Simulation summary

According to PBE0@PBE, the (1 1 0) surface plane of B2 KCl (13.2 Å film) has a theoretical band gap of 6.27 eV. When bulk KCl (Fm-3m) is measured, the band gap is 8.4 eV (direct).